Calculated properties

Task: estimate the DFT (PBE) result for the (0 1 0) surface of PdTiSi2 [P21/m] (5.3 Å thick film).
Answer: mean distance to the nearest neighbour 2.449 Å, distance between the film's outermost nuclei 4.123 Å and shortest distance between two atoms 2.360 Å

Task: estimate the r2SCAN meta-GGA result for the point defect V_{Mg}^{0} (site 1 of 3) in Mg3PAs [Pmm2] (supercell size: 30 atoms).
Answer: largest spin moment on one atom 0.213 μB

Q: What does PBE0@PBE give for the (0 0 1) surface of ordered Ge0.5Si0.5O2 [P21] (7.1 Å thick film)?
A: The electron affinity is 4.54 eV.

Q: What does GLLB-SC give for a sheet of BN [P-6m2] (4 layers)?
A: The hole mass (harmonic mean over directions) is 1.233 m_e.

Task: estimate the RPBE result for ordered Ge0.375Si0.625 [R3m].
Answer: calculated widest gap near the Fermi level 0.544 eV and calculated gap between filled and empty levels 0.544 eV

Task: estimate the r2SCAN meta-GGA result for Ni4Co [C2/m].
Answer: net moment 0.92 μB per atom

Task: estimate the DFT (PBEsol) result for Al3InY2Sc3N9 [P31m].
Answer: mean electron mass 0.37 electron masses

Q: What does PET-OMAD-S (machine-learned potential) give for Ga3PAsSb [Imm2]?
A: The bulk modulus is 63 GPa.

Task: estimate the WC result for CuAl3 [Pm-3m].
Answer: density of states within about 0.2 eV of the Fermi level 0.349 states/eV per atom and mean Fermi velocity 12.79 10⁵ m/s

Q: What does LAK give for Ti4W2NbMoSi8 [Amm2] (remark: doubtful: it includes the strain energy of another functional's geometry)?
A: The energy of mixing from Ti2WMoSi4 and Ti2WNbSi4 in the Pmm2 structure is -0.267 meV/atom.

Task: estimate the r2SCAN meta-GGA result for Ga2ScLa3Te9 [P31m].
Answer: calculated band gap 0.93 eV

Q: What does r2SCAN meta-GGA give for the (0001) surface of Ni2O3 [R-3c] (4.4 Å film)?
A: The electron affinity is 4.76 eV.